{"formula": "MnFeF6", "sg": "C2/c", "xc": "HSE06", "mean altermagnetic spin-splitting energy calculated with the HSE06 hybrid functional [eV]": 0.170}
{"formula": "Co2OBr2", "sg": "Fddd", "xc": "r2SCAN+rVV10", "maximum local moment m_max [μ_B]": 2.41, "net magnetization [T]": 0.00, "energy of the lowest non-ferromagnetic order relative to the ferromagnetic state [meV per magnetic atom]": -88}
{"formula": "Co16Ni8Au3", "sg": "P-3m1", "xc": "r²SCAN", "V/N [Å3/atom]": 11.6}
{"formula": "Co2PdBi", "sg": "P3", "xc": "r2SCAN+rVV10", "V/N [Å3/atom]": 16.7}
{"formula": "Fe3AlF12", "sg": "C2", "xc": "r2SCAN+U", "energy of the lowest non-altermagnetic order relative to the lowest altermagnetic order [meV per magnetic atom]": 0.0}
{"formula": "NbF", "sg": "P3_1", "xc": "r²SCAN", "computed electronic band gap [eV]": 0.00}
{"formula": "TaMn4Al4Si6", "sg": "I4/mmm", "xc": "r²SCAN", "V/N [Å3/atom]": 12.5}
{"formula": "Tb3Fe2Si3", "sg": "Cmcm", "xc": "r²SCAN", "modulus of rigidity (G) [GPa]": 60, "E [GPa]": 148}